First-principles data

Task: estimate the r2SCAN meta-GGA result for Ca<sub>5</sub>Ga<sub>3</sub> [I4/mcm].
Answer: ρ 2.93 g/cm3, energy relative to the most stable decomposition products 6 meV per atom, cohesive energy 2.81 eV/atom and electronic density of states at the Fermi level N(E<sub>F</sub>) 0.54 per eV per atom

Task: estimate the r2SCAN meta-GGA result for MnInO3 [P63/mmc].
Answer: ρ 6.27 g/cm3, energy relative to the most stable decomposition products -4 meV per atom and cohesive energy 4.80 eV/atom

Q: What does r2SCAN+U give for Ba2V3O8(OH) [P21/m]?
A: The ρ is 4.63 g/cm3 and the energy relative to the most stable decomposition products is -30 meV per atom.

Q: What does r2SCAN meta-GGA give for thallium bismuth disulfide (TlBiS<sub>2</sub>) [R-3m]?
A: The ρ is 7.26 g/cm3, the energy relative to the most stable decomposition products is -19 meV per atom and the cohesive energy is 3.06 eV/atom.

Task: estimate the r2SCAN meta-GGA result for NbP [P-6m2].
Answer: ρ 6.42 g/cm3, energy relative to the most stable decomposition products 11 meV per atom, cohesive energy 6.01 eV/atom and electronic density of states at the Fermi level N(E<sub>F</sub>) 0.19 per eV per atom
Experiment gives NbP (tetragonal, I41md) a density of 6.5 g/cm³ (298 K).

Q: What does r2SCAN meta-GGA give for CaNiGe [P4/nmm]?
A: The ρ is 4.98 g/cm3, the energy relative to the most stable decomposition products is 21 meV per atom, the cohesive energy is 4.10 eV/atom and the electronic density of states at the Fermi level N(E<sub>F</sub>) is 0.70 per eV per atom.

Q: What does r2SCAN meta-GGA give for Mg2Cr3TiS8 [R-3m]?
A: The ρ is 3.15 g/cm3, the energy relative to the most stable decomposition products is 27 meV per atom and the cohesive energy is 4.34 eV/atom.

Task: estimate the r2SCAN meta-GGA result for MnPd6Zn5 [Cmmm].
Answer: ρ 10.02 g/cm3, energy relative to the most stable decomposition products 7 meV per atom, cohesive energy 3.51 eV/atom and electronic density of states at the Fermi level N(E<sub>F</sub>) 0.20 per eV per atom

Task: estimate the vdW-DF-cx result for Bi2In2Te5 [P-3m1].
Answer: ρ 7.44 g/cm3, energy relative to the most stable decomposition products 50 meV per atom and electronic density of states at the Fermi level N(E<sub>F</sub>) 0.46 per eV per atom

Q: What does r2SCAN meta-GGA give for YBi(PO4)2 [I-4m2]?
A: The ρ is 5.39 g/cm3, the energy relative to the most stable decomposition products is 22 meV per atom and the cohesive energy is 5.66 eV/atom.

Q: What does r2SCAN+rVV10 give for Cd5OS4 [I-4m2]?
A: The ρ is 5.14 g/cm3, the energy relative to the most stable decomposition products is 53 meV per atom and the cohesive energy is 3.02 eV/atom.

Q: What does r2SCAN meta-GGA give for Ca<sub>2</sub>Pd<sub>3</sub>Cu [R-3m]?
A: The ρ is 7.04 g/cm3, the energy relative to the most stable decomposition products is -29 meV per atom, the cohesive energy is 4.02 eV/atom and the electronic density of states at the Fermi level N(E<sub>F</sub>) is 0.36 per eV per atom.

Q: What does r2SCAN meta-GGA give for Y2BC2 [I4/mmm]?
A: The ρ is 4.88 g/cm3, the energy relative to the most stable decomposition products is 1 meV per atom, the cohesive energy is 6.53 eV/atom and the electronic density of states at the Fermi level N(E<sub>F</sub>) is 0.46 per eV per atom.

Q: What does r2SCAN meta-GGA give for YMnGe [Pnma]?
A: The ρ is 5.99 g/cm3, the cohesive energy is 4.45 eV/atom and the electronic density of states at the Fermi level N(E<sub>F</sub>) is 0.50 per eV per atom.

Task: estimate the r2SCAN meta-GGA result for La<sub>2</sub>Ni<sub>3</sub>As<sub>4</sub> [P-4m2].
Answer: ρ 7.46 g/cm3, energy relative to the most stable decomposition products 24 meV per atom, cohesive energy 4.66 eV/atom and electronic density of states at the Fermi level N(E<sub>F</sub>) 0.42 per eV per atom

Q: What does r2SCAN meta-GGA give for Ni5B2 [C2/c]?
A: The ρ is 8.26 g/cm3, the energy relative to the most stable decomposition products is 0 meV per atom, the cohesive energy is 5.35 eV/atom and the electronic density of states at the Fermi level N(E<sub>F</sub>) is 0.46 per eV per atom.

Task: estimate the r2SCAN meta-GGA result for LaFeSi [P4/nmm].
Answer: ρ 5.97 g/cm3, energy relative to the most stable decomposition products 62 meV per atom, cohesive energy 4.90 eV/atom and electronic density of states at the Fermi level N(E<sub>F</sub>) 0.74 per eV per atom

Task: estimate the r2SCAN meta-GGA result for Tb<sub>2</sub>C<sub>2</sub>Te [C2/c].
Answer: ρ 7.67 g/cm3, energy relative to the most stable decomposition products -41 meV per atom and electronic density of states at the Fermi level N(E<sub>F</sub>) 0.20 per eV per atom

Q: What does r2SCAN meta-GGA give for TaMnIr2 [P4/mmm]?
A: The ρ is 17.40 g/cm3, the energy relative to the most stable decomposition products is -10 meV per atom, the cohesive energy is 6.93 eV/atom and the electronic density of states at the Fermi level N(E<sub>F</sub>) is 0.53 per eV per atom.

Q: What does DFT (PBEsol) give for In<sub>4</sub>GeSb<sub>2</sub>Te [I-42m]?
A: The ρ is 5.60 g/cm3, the energy relative to the most stable decomposition products is 26 meV per atom and the electronic density of states at the Fermi level N(E<sub>F</sub>) is 0.00 per eV per atom.

Q: What does r2SCAN+U give for NaCaFe<sub>2</sub>Si<sub>4</sub>O<sub>12</sub> [P1]?
A: The ρ is 3.61 g/cm3 and the energy relative to the most stable decomposition products is 1 meV per atom.

Task: estimate the r2SCAN meta-GGA result for chalcopyrite AgGaSe2 [I-42d].
Answer: ρ 5.60 g/cm3, energy relative to the most stable decomposition products -39 meV per atom and cohesive energy 3.23 eV/atom
In experiments on it, the density is 5.7 g/cm³ (chalcopyrite, 298 K) and the cohesive energy is 3.651 eV per atom (mass spectrometry).

Task: estimate the r2SCAN+rVV10 result for Cs<sub>2</sub>Mg<sub>3</sub>Te<sub>4</sub> [Ibam].
Answer: ρ 4.19 g/cm3, energy relative to the most stable decomposition products -55 meV per atom and cohesive energy 3.12 eV/atom

Q: What does r2SCAN meta-GGA give for Fe<sub>3</sub>B<sub>2</sub> [P4/mbm] (non-spin-polarized)?
A: The ρ is 7.73 g/cm3, the cohesive energy is 5.12 eV/atom and the electronic density of states at the Fermi level N(E<sub>F</sub>) is 1.268 per eV per atom.